Task: estimate the HSE06 ΔSCF on r2SCAN geometries result for a Zn atom (neighbours O at 1.95, 1.96 and 2.00 Å; H at 1.63 Å; nearest metal Ga at 2.95 Å; 1.63 Å from the defect) at an O vacancy holding two H (charge 0; as two H on metals; the missing O was bonded to 2 Ga and 1 Zn; nearest metals Ga at 1.9 Å, Zn at 2.1 Å, Ga at 2.5 Å, Ga at 3.1 Å and Zn at 3.4 Å) in amorphous InGaZnO4 (remark: not checked against measurements; a learned potential made the glass).
Answer: E_B(Zn 2p) − ⟨E_B(Zn 2p, defect-free film)⟩ 0.03 eV

Q: What does r2SCAN ΔSCF on HSE06 geometries give for a Zn atom (bonded to 4 O at 1.94 to 2.05 Å; 5.9 Å into the amorphous InGaZn4O7 from the interface) in a stack of bilayer of a-HfO2 on top of a-InGaZn4O7 (remark: atoms' shifts narrowly missed their lab check; one small model of the interface)?
A: The Zn 2p core-electron binding energy shift (ΔCEBE), with the a-InGaZn4O7 interior average set to zero is 0.01 eV.

Q: What does HSE06 ΔSCF on r2SCAN geometries give for substitutional Bi on the Zn site in wurtzite OZn (P6_3mc, no. 186) (charge +3, atom: Zn with 3 O at 1.90 to 1.91 Å, 5.3 Å from the defect) (remark: such values missed their lab check, which had only other elements)?
A: The E_B(Zn 2p) − E_B(Zn 2p, perfect crystal) is 1.74 eV.

Q: What does r2SCAN ΔSCF give for a Zn atom (neighbours O at 1.92, 2.00 and 2.12 Å; H at 1.63 Å; nearest metal Ga at 2.93 Å; 1.64 Å from the defect) at an O vacancy holding one H (charge -1; as H on metal; the missing O was bonded to 1 In, 1 Ga and 2 Zn; nearest metals Zn at 1.6 Å, In at 1.6 Å, Zn at 2.1 Å, Zn at 2.4 Å and Ga at 2.9 Å) in a-In–Ga–Zn–O with cation ratio In:Ga:Zn = 1:1:4 (remark: not checked against measurements; a learned potential made the glass; it may ionize in a larger cell; metals trap two of the electrons, and in HSE06 such forms are almost never as stable as charge +1; without the cell's charged background, about 0.2 eV higher per unit of positive charge)?
A: The E_B(Zn 2p) − ⟨E_B(Zn 2p, defect-free film)⟩ is 0.61 eV.

Q: What does r2SCAN ΔSCF give for a Zn atom (neighbours O at 1.85, 1.90 and 1.92 Å; nearest metal Zn at 2.72 Å; 1.73 Å from the defect) at an O vacancy (charge +2; the missing O was bonded to 2 In and 2 Zn; nearest metals Zn at 1.7 Å, In at 2.6 Å, Ga at 3.0 Å, Zn at 3.1 Å and Zn at 3.2 Å) in a-In–Ga–Zn–O with cation ratio In:Ga:Zn = 1:1:2 (remark: not checked against measurements; a learned potential made the glass; includes a lasting rearrangement of the glass; without the cell's charged background, about 0.2 eV higher per unit of positive charge)?
A: The E_B(Zn 2p) − ⟨E_B(Zn 2p, defect-free film)⟩ is 0.89 eV.